DFT results

mTASK predicts that K6Fe2O5 in #8 has a calculated electronic band gap of 3.60 eV.